| Crystal | Symmetry | Functional | Result |
|---|---|---|---|
| TaAgZn2 | P4/mmm, No. 123 | r²SCAN | field gradient Vzz (Zn) -1.64 ×10²¹ V/m²; field gradient's asymmetry (Zn) 0.00; quadrupole coupling size (Zn) 4.83 MHz; highest NQR line (Zn) 1.45 MHz |
| BaCaTe2 | I4_1/amd, No. 141 | r²SCAN+rVV10 | field gradient Vzz (Ba) 4.34 ×10²¹ V/m²; field gradient's asymmetry (Ba) 0.00; quadrupole coupling size (Ba) 24.8 MHz; highest NQR line (Ba) 12.4 MHz; field gradient Vzz (Ca) -2.01 ×10²¹ V/m²; field gradient's asymmetry (Ca) 0.00 |
| Cu4Au4In | I4/m, No. 87 | r²SCAN | field gradient Vzz (Cu) 2.30 ×10²¹ V/m²; field gradient's asymmetry (Cu) 0.07; quadrupole coupling size (Cu) 12.3 MHz; highest NQR line (Cu) 6.13 MHz; field gradient Vzz (In) -3.40 ×10²¹ V/m²; field gradient's asymmetry (In) 0.00 |
| MgGa5O8 | F-43m | r²SCAN | field gradient Vzz (Mg) 0.00 ×10²¹ V/m² |
| Sr3Ni2Sn3 | C2/m, No. 12 | r²SCAN | field gradient Vzz (Ni) -3.65 ×10²¹ V/m²; field gradient's asymmetry (Ni) 0.86; quadrupole coupling size (Ni) 14.3 MHz; highest NQR line (Ni) 7.99 MHz |
| TaPd7 | I4/mmm, No. 139 | r²SCAN | field gradient Vzz (Ta) -3.58 ×10²¹ V/m²; field gradient's asymmetry (Ta) 0.00; quadrupole coupling size (Ta) 274 MHz; highest NQR line (Ta) 58.7 MHz |
| TlCaBiI6 | P312, No. 149 | r²SCAN+rVV10 | field gradient Vzz (Tl) 0.097 ×10²¹ V/m²; field gradient's asymmetry (Tl) 0.00; field gradient Vzz (Ca) 0.041 ×10²¹ V/m²; field gradient's asymmetry (Ca) 0.00; quadrupole coupling size (Ca) 0.040 MHz; highest NQR line (Ca) 0.009 MHz |
| LaPdPtIn | P-6m2, No. 187 | r²SCAN | field gradient Vzz (Pd) 1.82 ×10²¹ V/m²; field gradient's asymmetry (Pd) 0.00; quadrupole coupling size (Pd) 29.1 MHz; highest NQR line (Pd) 8.74 MHz; field gradient Vzz (In) 18.6 ×10²¹ V/m²; field gradient's asymmetry (In) 0.00 |